DFT results

inverse Heusler Fe2CoGe, -1% uniaxial strain parallel to [001] by DFT (PBEsol) => volume per atom 11 Å³ per atom
TlGaTe2 in Ama2 by HSE06 hybrid DFT => calculated electronic band gap 1.4 eV; vs measured: TlGaTe2 (I4/mcm): band gap 1.2 eV (indirect)
SbAlPAs in Pmm2, no. 25 by MACE-MPA-0 (machine-learned potential) => E_form -0.1 eV atom⁻¹
AuGaO2 in P63/mmc by PET-MAD-S 1.6 (machine-learned potential) => volume per atom 12 Å³ per atom
TaV2Si6 in C222, no. 21, (001)-plane biaxial strain: +3% by PET-MAD-S 1.6 (machine-learned potential) => energy relative to the unstrained structure 25.69 meV atom⁻¹, average in-plane stress (tensile positive) 9.709 GPa
ordered Ga0.75Al0.25P0.625Sb0.375 in R3m, no. 160, (11-20)-plane biaxial strain: +1.6% by DFT (PBEsol) => calculated electronic band gap 0.0 eV
wurtz-kesterite Ag2ZnSiS4, +0.5% uniaxial strain parallel to [001] by DFT (PBEsol) => calculated electronic band gap 1.7 eV; vs measured: unstrained Ag2ZnSiS4 (monoclinic, Pc): band gap 3.28 eV (direct)
InTeS in P2_1/c, no. 14 by DFT (PBEsol) => volume per atom 27 Å³ per atom
In2B4PSb5 in P3m1, no. 156, (0001)-plane biaxial strain: +1.5% by rev-vdW-DF2 => density of states N(E) averaged over approximately E_F ± 0.4 eV 0.350 states/eV per atom, average in-plane stress (tensile positive) 2.322 GPa
CS14 in R-3m, no. 166, P = 2 GPa by r²SCAN+D3(BJ) (remark: doubtful) => m_e* 0.51 m₀
Nb3SiC in Cmcm, no. 63 by DFT (PBEsol) => volume per atom 14 Å³ per atom
RbCrVCl6 in P-31c, no. 163 by HSE06 hybrid DFT => lattice parameter a 6.318 Å, unit-cell parameter c 14.88 Å, volumetric mass density 2.589 g/cm3, average distance from each atom to its closest neighbor 2.481 Å, distance from chlorine to the closest atom in its first coordination shell 2.361 Å, distance from Cl to its farthest first-shell neighbor 2.489 Å
Gd2CoAl4Sn2 in I4/mmm, no. 139 by DFT (PBEsol) => density of states N(E) averaged over approximately E_F ± 0.2 eV 0.347 states/eV per atom, near-E_F spin polarization -30.88 %, largest local magnetic moment (spin contribution) 6.798 Bohr magnetons
Ru2Mn in P-3m1, no. 164 by HSE06 hybrid DFT (remark: not the ground state) => calculated electronic band gap 0.0 eV
Sn2BO3Br in P321 by LAK => E_form -1.8 eV atom⁻¹
CuGa2PS2 in I-4m2, +1.5% uniaxial strain along [001] by TM => calculated direct band gap 0.626 eV